Simulation summary

At the HISS + transition-state theory with r2SCAN prefactors level, H interstitial in low-density amorphous InGaZnO4 (5.53 g/cm³) (168-atom sample no. 6) (remark: a learned potential made the glass; the activation energy is too high, to judge by measurements) shows an activation energy of the defect's diffusivity (charge +1, 100 to 400 °C) of 1.32 eV and a log10 of the diffusivity's Arrhenius prefactor in cm²/s (charge +1, 100 to 400 °C) of -2.8.
According to GGA-PBEsol, a 2-atom Ti cluster on bare β-Mo2N(001) (lowest flat-lying form) has a shortest Ti-Ti distance within the cluster of 2.80 Å, a shortest distance to a surface N atom of 1.91 Å, a net Bader charge on the cluster of 1.39 e, a net Hirshfeld spin moment on the cluster of 0.0 μB and an adhesion energy against the free cluster frozen in this shape (positive if bound) of 8.38 eV.
According to HSE06+D3(BJ)//r2SCAN+rVV10, a 4-atom Ni cluster on monolayer MoSe2 (unreacted with the surface) (remark: the same calculation in r2SCAN+rVV10 missed its lab check; rests on an intact structure that is metastable against reacting with the surface; the program warned about an electronic state) has an energy of the heaped or upright form less the flat-lying form of -0.87 eV.
According to rev-vdW-DF2, the band of the O-H stretch of weakly hydrogen-bonded OH bonded to Si (one mode per cell) at the reacting site after the step O-H* + HfCp(NMe2)3 → O-Hf(C5H5)(NMe2)2* + HNMe2 on alpha-cristobalite SiO2 (101) surface carrying 4.9 × 10¹⁴ single silanols/cm² (1.6 nm² cell) (remark: such values missed their lab check in r2SCAN+rVV10; the product may have lower forms) has a harmonic wavenumber of 3572 cm-1.
At the HSE level, LaRu2P2 (I4/mmm, tetragonal) (r2SCAN structure) shows a product ρλ of resistivity and mean free path (constant mean free path, along a) of 18.5 ×10⁻¹⁶ Ω m², a product ρλ of resistivity and mean free path (constant mean free path, along c) of 9.57 ×10⁻¹⁶ Ω m² and a product ρλ of resistivity and mean free path (constant mean free path, from the conductivity's mean over directions) of 14.1 ×10⁻¹⁶ Ω m².
According to r²SCAN, vacancy-assisted Ga migration in TiAl3 (I4/mmm, tetragonal) (on Al's site, paired with a vacancy of Al) (remark: not checked against measurements; an upper bound; activation energies built on it missed their lab check) has a migration barrier (within the (001) plane) of 1.03 eV, a upper bound on the migration barrier (in all three dimensions) of 1.35 eV and a top of the highest hop in which the guest moves (above the lowest guest-vacancy pair) of 0.87 eV.
At the r2SCAN molecular dynamics level, one impact of a neutral 6.8 eV Xe atom on pristine Pt(111) (incident at 30° from the normal, on a line that passes 1.73 Å from Pt at the top and 1.21 Å from Pt at the top, slab at 0 K) (remark: one trajectory, not a mean) shows a greatest depth of the Xe (below the host's highest atom, negative above it) of -1.61 Å, a closest approach of the projectile to any Pt atom of 2.22 Å and a greatest recoil energy of any of the slab's Pt atoms of 1.44 eV.
According to r²SCAN, the vacancy–Li complex (V_Mg–Li_Mg) in rocksalt MgO (in its lowest form at each charge) (remark: not checked against measurements) has a relaxation volume (charge 0) of 3.7 Å³.